Computed values

triclinic Ni$_4$Sr$_4$Sb$_3$AsN$_2$ [P1, #1] / MACE-MPA-0 (machine-learned potential) / atomic volume 21.1 A^3/atom
(1 0 0) monoclinic Ni$_3$PdCo$_2$ surface [C2/m, #12], 8.2 Å film / HSE06 / mean density of states in a window of roughly ±0.2 eV centred on E$_F$ 0.228 states/eV per atom / spin polarization P close to the Fermi level -16.56 % / highest spin magnetic moment among all atomic sites 2.244 μ_B
triclinic Ir$_4$Ca$_4$SO$_{13}$ [P1, #1], middle pair / r²SCAN (remark: doubtful: the cells may differ in a second way, such as a distortion that only some of them made, so their differences needn't come from the stated change) / mean density of states in a window of roughly ±0.4 eV centred on E$_F$ 0.528 states/eV per atom
monoclinic SnCl$_2$ [C2/m, #12], atomically thin sheet, 2 layers / rVV10 / conduction band minimum below the vacuum level 4.28 eV
monoclinic Pt$_3$Ni$_3$CoFe [C2/m, #12] / GAM (remark: doubtful: the cell and its end members may not have kept one structure) / formation energy referenced to the Fm$\bar{3}$m phases of FeCoPt$_6$ and FeCoNi$_6$ -28.74 meV atom⁻¹
Sc2Ge [P4/nmm], (100) surface, 10.1 Å film / HSE03 / computed bandgap energy 0.00 eV
hexagonal PdCo$_3$ [P6$_3$/mmc, #194] / r²SCAN / lattice constant a 5.174 Å / unit cell dimension c 4.108 Å / ρ 9.878 g/cc / mean NN distance 2.470 Å / shortest nearest-neighbor distance 2.430 Å
hexagonal Zr$_3$Hf$_2$Sb$_3$ [P6$_3$/mcm, #193], H$_{\mathrm{i}}^{0}$, 32-atom cell, from the pure elements / HSE06 (remark: doubtful: it includes the strain energy of another functional's geometry) / formation energy -1.01 eV
rhombohedral Al$_5$In$_2$P$_4$As$_3$ [R3m, #160], V$_{\mathrm{In}}^{0}$ (site 2 of 2), 42-atom cell / r²SCAN (remark: doubtful) / total magnetization of the cell 0.991 μ_B
(1 1 0) cubic Al$_2$NiRh surface [Fm$\bar{3}$m, #225], 16.6 Å film / HSE06 / mean density of states in a window of roughly ±0.2 eV centred on E$_F$ 0.397 states/eV per atom
(1 1 0) orthorhombic SnSi$_3$C$_2$Ge$_2$ surface [Fmm2, #42], 9.8 Å film / PBEsol / ionization energy 4.58 eV
(10$\bar{1}$0) hexagonal Al$_6$Ga$_2$Fe surface [P$\bar{6}$2m, #189], 12.1 Å film / r²SCAN / mean NN distance 2.518 Å / film thickness measured between the outermost atomic centers 10.54 Å / shortest nearest-neighbor distance 2.435 Å
NbCo5 [F-43m], neutral Co vacancy (16-fold site), 24-atom cell / PBEsol+DMFT / largest screened d-shell local moment in the paramagnetic phase 1.309 μ_B / largest instantaneous d-shell moment m$_{inst}$ 1.755 μ_B
monoclinic NiPt$_2$Co$_3$Fe$_2$ [C2, #5], B$_{\mathrm{Ni}}$, 1 in 4 / MACE-MPA-0 (machine-learned potential) / ΔE$_{sub}$ 1.51 eV
(1 1 0) cubic AlTl$_2$NaF$_6$ surface [Fm$\bar{3}$m, #225], 5.9 Å film / r²SCAN / computed bandgap energy 4.74 eV
rhombohedral CuScOS [R$\bar{3}$m, #166], N$_{\mathrm{O}}$, 1 in 8 / PBEsol / ΔE$_{sub}$ 3.71 eV
trigonal Sc$_2$C [P$\bar{3}$m1, #164], Pb$_{\mathrm{Sc}}$, 1 in 18 / LDA / mean density of states in a window of roughly ±0.4 eV centred on E$_F$ 0.814 states/eV per atom
monoclinic Ag$_2$La$_2$O$_5$ [C2/m, #12], Zn$_{\mathrm{Ag}}$, 1 in 8 / PET-MAD-S 1.6 (machine-learned potential) / ΔE$_{sub}$ -2.16 eV
tetragonal perovskite RuSrO$_3$ [I4/mcm, #140] / PBEsol+DMFT / largest screened d-shell local moment in the paramagnetic phase 1.203 μ_B / largest instantaneous d-shell moment m$_{inst}$ 1.845 μ_B
tetragonal AlNi$_6$Ti [P4/mmm, #123] / PBEsol / atomic volume 11.1 A^3/atom
monoclinic In$_2$Tl$_3$I$_5$ [C2/m, #12], V$_{\mathrm{I}}^{0}$ (next to 1 In and 5 Tl), 30-atom cell, from the pure elements / PBEsol (remark: doubtful) / formation energy 2.62 eV
Sr2CdAs2 [Cmc21], neutral As vacancy (8-fold site), 30-atom cell / AM05 / total magnetization of the cell 0.999 μ_B / highest spin magnetic moment among all atomic sites 0.078 μ_B
AlB2-type MgB2 [P6/mmm], C substituting for B, 1 in 48 / r²SCAN / mean density of states in a window of roughly ±0.4 eV centred on E$_F$ 0.206 states/eV per atom
Sc4Pt2AuAg [R-3m], (11-20) surface, 11.7 Å film / r²SCAN / mean density of states in a window of roughly ±0.2 eV centred on E$_F$ 0.704 states/eV per atom